DFT results

With DFT-r2SCAN, we obtain for Pt migration by the vacancy mechanism in Au (Fm-3m) (path: the lowest for long-range travel, on Au's site, paired with a vacancy of Au) a migration barrier E_m of 1.07 eV.

With r2SCAN ΔSCF on r2SCAN+rVV10 geometries, we obtain for an F atom (in F5W; bonded to W; accepting an H bond from O; one of 5 alike) of the adsorbed product of the step O-H* + WF6 → O-WF5* + HF on low-cristobalite SiO2 (101) facet terminated by single silanols at 4.9/nm² (at a coverage of 0.61/nm²) (remark: not checked against measurements; the product may have lower forms) an initial-state contribution to the fluorine 1s chemical shift from fluorine bonded to tungsten in WF6 vapour of -0.45 eV.